First-principles data

Q: What does r2SCAN ΔSCF on r2SCAN+rVV10 geometries give for a surface Hf atom (bonded to 4 O and 2 F, and to F of the adsorbate; 0.9 Å below the adsorbate-free surface's top heavy atom) beside intact adsorbed MoF6 on fluorinated monoclinic HfO2(001), with 7.6 bridging F per nm² (coverage 0.95 per nm²) (remark: its lab check passed, but had no case like this; one of several forms of this termination; the surface is metastable, as it has a lower form; partly dissociated, with a bond stretched by over 18%; its calibration, in a metal, may not carry over; at best metastable, as a reacted form is lower; less sure for a transition metal in a compound)?
A: The Hf 4f7/2 BE (vs. E_vac of the adsorbate-free surface, one-point calibration to experiment) is 22.84 eV.